Simulation summary

Within PBEsol (partly with r2SCAN force constants) + T-matrix and Boltzmann transport, Ag on Zn's site in ZnInGaO4 (R3m) (ordered model, charge +1, no free-carrier scattering, 1e20 defects/cm³, averaged over directions) (remark: the same calculation in r2SCAN missed its lab check on dopants that give free carriers; the defect's scattering is probably a little low; the real, disordered material conducts heat much less well) is found to have a 300 K lattice thermal conductivity with phonon MFPs boundary-limited to 20 nm of 4.63 W/mK, a 300 K lattice thermal conductivity with phonon MFPs boundary-limited to 100 nm of 7.52 W/mK and a 300 K lattice thermal conductivity with phonon MFPs boundary-limited to 1000 nm of 12.1 W/mK. Within PBEsol (partly with r2SCAN force constants) + T-matrix and Boltzmann transport, a Cd substitutional on In in bixbyite diindium trioxide (Ia-3, #206) (C2 site of the In sublattice, net charge -1, 1x10^20 defects per cm^3, ignoring scattering by free electrons and holes) (remark: the same calculation in r2SCAN missed its lab check on dopants that give free carriers) is found to have a κ_lat at 300 K with the defects modeled as pure mass disorder of 12.8 W/mK. Within r2SCAN + T-matrix and Boltzmann transport, the F interstitial in gallium mononitride (defect charge +1, concentration 1e20 cm⁻³, carrier-phonon scattering not included) (remark: this method missed its lab check on dopants that give free carriers; the defect's scattering is probably a little low; rough, as an atom is too loosely held to be harmonic; its structure depends on the supercell's size) is found to have an in-plane (⊥ c) lattice thermal conductivity at 300 K of 109 W/mK and a lattice thermal conductivity along the c axis at 300 K of 94.6 W/mK. Within r2SCAN + T-matrix and Boltzmann transport, Au on Al's site in wurtzite AlN (P63mc) (neutral, 2 unpaired electrons, 1e20 defects/cm³) (remark: this method missed its lab check; leaves out scattering by the defect's spin or reorientation; rough, as its electronic state depends on the k-points) is found to have an in-plane (⊥ c) lattice thermal conductivity at 300 K of 88.2 W/mK and a lattice thermal conductivity along the c axis at 300 K of 105 W/mK. A Pb substitutional on Zn in zinc monoxide (charge state 0, 1×10²⁰ defects per cm³) was studied in PBEsol (partly with r2SCAN force constants) + T-matrix and Boltzmann transport (remark: the same calculation in r2SCAN missed its lab check), where its in-plane (⊥ c) lattice thermal conductivity at 300 K equals 23.1 W/mK and its lattice thermal conductivity along the c axis at 300 K equals 27.2 W/mK. Within HSE06 (partly with r2SCAN force constants) + T-matrix and Boltzmann transport, the Co interstitial in 4H-carborundum (polytype 4H, +1 charge state, 2 unpaired electrons, without free-carrier scattering, averaged over all directions) (remark: the same calculation in r2SCAN missed its lab check on dopants that give free carriers; the defect's scattering is probably a little low; leaves out scattering by the defect's spin or reorientation) is found to have a lattice thermal conductivity at 300 K for a defect concentration of 1 × 10¹⁷ cm⁻³ of 470 W/mK, a κ_L at 300 K with 1 × 10¹⁸ defects/cm³ of 455 W/mK, a κ_L at 300 K with 1 × 10¹⁹ defects/cm³ of 373 W/mK and a lattice thermal conductivity κ_L (300 K, 1e20 defects/cm³) of 206 W/mK. Within r2SCAN + T-matrix and Boltzmann transport, a Cu substitutional on B in cubic boron monophosphide (-2 charge state, excluding phonon scattering by free carriers) (remark: this method missed its lab check on dopants that give free carriers) is found to have a lattice thermal conductivity at 300 K for a defect concentration of 1 × 10¹⁷ cm⁻³ of 467 W/mK, a κ_L at 300 K with 1 × 10¹⁸ defects/cm³ of 434 W/mK, a κ_L at 300 K with 1 × 10¹⁹ defects/cm³ of 324 W/mK, a lattice thermal conductivity κ_L (300 K, 1e20 defects/cm³) of 158 W/mK and a 300 K lattice thermal conductivity at a defect density of 1E21 cm-3 of 54.7 W/mK. Within HSE06 (partly with r2SCAN force constants) + T-matrix and Boltzmann transport, a Cu substitutional on Hf in monoclinic hafnium(IV) oxide (-2 charge state with 1 unpaired electron, Cu relaxed away from the lattice site, without free-carrier scattering, 1e20 defects per cm³, orientationally averaged) (remark: the same calculation in r2SCAN missed its lab check on dopants that give free carriers; the defect's scattering is probably a little low; leaves out scattering by the defect's spin or reorientation; the host's anharmonic force constants fit less well than usual) is found to have a LTC at 300 K with the defect modelled solely by changes in interatomic force constants of 9.97 W/mK. Within r2SCAN + T-matrix and Boltzmann transport, an Au substitutional on In in indium monoarsenide (neutral defect with 2 unpaired electrons, concentration 1 × 10²⁰ cm⁻³) (remark: this method missed its lab check; leaves out scattering by the defect's spin or reorientation; the host's gap nearly or wholly closes in this functional; sensitive to a small gap between the defect's levels) is found to have a κ_lat at 300 K with the defects modeled as pure mass disorder of 17.6 W/mK and a LTC at 300 K with the defect modelled solely by changes in interatomic force constants of 10.1 W/mK. Within r2SCAN + T-matrix and Boltzmann transport, a C substitutional on O in α-gallium sesquioxide (orientation-averaged, net charge -1 e, 1 unpaired e⁻, free-carrier scattering not included) (remark: this method missed its lab check on dopants that give free carriers; the defect's scattering is probably a little low; leaves out scattering by the defect's spin or reorientation; the change in the bonds probably reaches beyond the atoms calculated) is found to have a lattice thermal conductivity at 300 K for a defect concentration of 1 × 10¹⁷ cm⁻³ of 16.3 W/mK, a κ_L at 300 K with 1 × 10¹⁸ defects/cm³ of 16.3 W/mK, a κ_L at 300 K with 1 × 10¹⁹ defects/cm³ of 16.2 W/mK, a lattice thermal conductivity κ_L (300 K, 1e20 defects/cm³) of 15.4 W/mK and a 300 K lattice thermal conductivity at a defect density of 1E21 cm-3 of 11.6 W/mK. Within r2SCAN + T-matrix and Boltzmann transport, interstitial Cu in zinc-blende GaSb (F-43m) (charge +1, no free-carrier scattering, 1e20 defects/cm³) (remark: this method missed its lab check on dopants that give free carriers; the defect's scattering is probably a little low) is found to have a 300 K lattice thermal conductivity with phonon MFPs boundary-limited to 20 nm of 3.76 W/mK, a 300 K lattice thermal conductivity with phonon MFPs boundary-limited to 100 nm of 7.70 W/mK and a 300 K lattice thermal conductivity with phonon MFPs boundary-limited to 1000 nm of 15.1 W/mK. Co on Sn's site in rutile SnO2 (P42/mnm) (neutral, 1 unpaired electron, averaged over directions) was studied in HSE06 (partly with r2SCAN force constants) + T-matrix and Boltzmann transport (remark: the same calculation in r2SCAN missed its lab check; leaves out scattering by the defect's spin or reorientation), where its lattice thermal conductivity at 300 K for a defect concentration of 1 × 10¹⁷ cm⁻³ equals 47.7 W/mK, its κ_L at 300 K with 1 × 10¹⁸ defects/cm³ equals 47.6 W/mK, its κ_L at 300 K with 1 × 10¹⁹ defects/cm³ equals 46.7 W/mK, its lattice thermal conductivity κ_L (300 K, 1e20 defects/cm³) equals 40.1 W/mK and its 300 K lattice thermal conductivity at a defect density of 1E21 cm-3 equals 23.0 W/mK. The Fe interstitial in indium mononitride (charge state +2, 4 unpaired electrons, free-carrier scattering neglected, defect concentration 1 × 10²⁰ cm⁻³) was studied in r2SCAN + T-matrix and Boltzmann transport (remark: this method missed its lab check on dopants that give free carriers; the defect's scattering is probably a little low; leaves out scattering by the defect's spin or reorientation), where its in-plane (⊥ c) lattice thermal conductivity at 300 K equals 51.5 W/mK and its lattice thermal conductivity along the c axis at 300 K equals 53.3 W/mK. Within PBEsol (partly with r2SCAN force constants) + T-matrix and Boltzmann transport, a Ta substitutional on Al in aluminium arsenide (defect charge +2, concentration 1e20 cm⁻³, carrier-phonon scattering not included) (remark: the same calculation in r2SCAN missed its lab check on dopants that give free carriers; the defect's scattering is probably a little low; from a small supercell, whose images affect the defect strongly) is found to have a LTC at 300 K with the defect modelled solely by changes in interatomic force constants of 32.3 W/mK. Within r2SCAN + T-matrix and Boltzmann transport, interstitial As in zinc-blende InP (F-43m) (neutral, 1 unpaired electron) (remark: this method missed its lab check; leaves out scattering by the defect's spin or reorientation; its structure depends on the supercell's size) is found to have a lattice thermal conductivity at 300 K for a defect concentration of 1 × 10¹⁷ cm⁻³ of 63.0 W/mK, a κ_L at 300 K with 1 × 10¹⁸ defects/cm³ of 55.1 W/mK, a κ_L at 300 K with 1 × 10¹⁹ defects/cm³ of 34.8 W/mK, a lattice thermal conductivity κ_L (300 K, 1e20 defects/cm³) of 16.3 W/mK and a 300 K lattice thermal conductivity at a defect density of 1E21 cm-3 of 5.79 W/mK. Within PBEsol (partly with r2SCAN force constants) + T-matrix and Boltzmann transport, a H substitutional on N in c-boron nitride (neutral charge state, relaxed off-site H configuration) (remark: the same calculation in r2SCAN missed its lab check; from a small supercell, whose images affect the defect strongly; rough, as a distortion around the defect is nearly unstable) is found to have a lattice thermal conductivity at 300 K for a defect concentration of 1 × 10¹⁷ cm⁻³ of 863 W/mK, a κ_L at 300 K with 1 × 10¹⁸ defects/cm³ of 820 W/mK, a κ_L at 300 K with 1 × 10¹⁹ defects/cm³ of 617 W/mK, a lattice thermal conductivity κ_L (300 K, 1e20 defects/cm³) of 273 W/mK and a 300 K lattice thermal conductivity at a defect density of 1E21 cm-3 of 82.3 W/mK. A Hf substitutional on Al in α-aluminum(III) oxide (defect charge -1, concentration 1e20 cm⁻³, carrier-phonon scattering not included) was studied in r2SCAN + T-matrix and Boltzmann transport (remark: this method missed its lab check on dopants that give free carriers; the defect's scattering is probably a little low; may not be converged in the phonon mesh), where its in-plane (⊥ c) lattice thermal conductivity at 300 K equals 23.3 W/mK and its lattice thermal conductivity along the c axis at 300 K equals 24.0 W/mK. A substitutional Re atom in carbon (Fd-3m, #227) (charge state +1, 2 unpaired electrons, free-carrier scattering neglected, defect concentration 1 × 10²⁰ cm⁻³) was studied in PBEsol (partly with r2SCAN force constants) + T-matrix and Boltzmann transport (remark: the same calculation in r2SCAN missed its lab check on dopants that give free carriers; leaves out scattering by the defect's spin or reorientation; from a small supercell, whose images affect the defect strongly), where its κ_lat at 300 K with the defects modeled as pure mass disorder equals 494 W/mK and its LTC at 300 K with the defect modelled solely by changes in interatomic force constants equals 689 W/mK. S on Ge's site in diamond-cubic Ge (Fd-3m) (charge +2, no free-carrier scattering) was studied in PBEsol (partly with r2SCAN force constants) + T-matrix and Boltzmann transport (remark: the same calculation in r2SCAN missed its lab check on dopants that give free carriers; from a small supercell, whose images affect the defect strongly; the host's gap nearly or wholly closes in this functional; the force constants are rough; sensitive to a small gap between the defect's levels), where its lattice thermal conductivity at 300 K for a defect concentration of 1 × 10¹⁷ cm⁻³ equals 49.9 W/mK, its κ_L at 300 K with 1 × 10¹⁸ defects/cm³ equals 49.8 W/mK, its κ_L at 300 K with 1 × 10¹⁹ defects/cm³ equals 48.4 W/mK, its lattice thermal conductivity κ_L (300 K, 1e20 defects/cm³) equals 39.7 W/mK and its 300 K lattice thermal conductivity at a defect density of 1E21 cm-3 equals 20.3 W/mK. Within r2SCAN + T-matrix and Boltzmann transport, a Ti substitutional on Al in aluminium antimonide (charge state -1, 2 unpaired electrons, free-carrier scattering neglected, defect concentration 1 × 10²⁰ cm⁻³) (remark: this method missed its lab check on dopants that give free carriers; leaves out scattering by the defect's spin or reorientation) is found to have a κ_lat at 300 K with the defects modeled as pure mass disorder of 57.7 W/mK. The Ta interstitial in gallium monoarsenide (q = +2, 2S = 3, no scattering by free electrons or holes) was studied in HSE06 (partly with r2SCAN force constants) + T-matrix and Boltzmann transport (remark: the same calculation in r2SCAN missed its lab check on dopants that give free carriers; the defect's scattering is probably a little low; leaves out scattering by the defect's spin or reorientation), where its lattice thermal conductivity at 300 K for a defect concentration of 1 × 10¹⁷ cm⁻³ equals 46.1 W/mK, its κ_L at 300 K with 1 × 10¹⁸ defects/cm³ equals 45.4 W/mK, its κ_L at 300 K with 1 × 10¹⁹ defects/cm³ equals 40.1 W/mK, its lattice thermal conductivity κ_L (300 K, 1e20 defects/cm³) equals 22.6 W/mK and its 300 K lattice thermal conductivity at a defect density of 1E21 cm-3 equals 8.08 W/mK. A Bi substitutional on Si in β-trisilicon tetranitride (1×10²⁰ cm⁻³ defects in the -1 charge state, Bi displaced on relaxation into an interstitial–vacancy-like pair, without phonon–carrier scattering) was studied in PBEsol (partly with r2SCAN force constants) + T-matrix and Boltzmann transport (remark: the same calculation in r2SCAN missed its lab check on dopants that give free carriers; the defect's scattering is probably a little low; this method makes the pure crystal's conductivity far too high), where its in-plane (⊥ c) lattice thermal conductivity at 300 K equals 33.7 W/mK and its lattice thermal conductivity along the c axis at 300 K equals 63.3 W/mK. A H substitutional on O in monoclinic zirconium(IV) oxide (P21/c, #14) (three-coordinate oxygen site, charge state -1, defect density 1 × 10^20 cm^-3, without electron-phonon scattering, orientationally averaged) was studied in r2SCAN + T-matrix and Boltzmann transport (remark: this method missed its lab check on dopants that give free carriers; the change in the bonds probably reaches beyond the atoms calculated; the host's anharmonic force constants fit less well than usual; sensitive to a small gap between the defect's levels), where its κ_lat at 300 K with the defects modeled as pure mass disorder equals 10.7 W/mK. The H interstitial in zinc monoselenide (defect charge +1, concentration 1e20 cm⁻³, carrier-phonon scattering not included) was studied in PBEsol (partly with r2SCAN force constants) + T-matrix and Boltzmann transport (remark: the same calculation in r2SCAN missed its lab check on dopants that give free carriers; the defect's scattering is probably a little low; rough, as an atom is too loosely held to be harmonic), where its κ_lat at 300 K with defect-induced IFC changes alone (defect mass set to zero) equals 9.88 W/mK.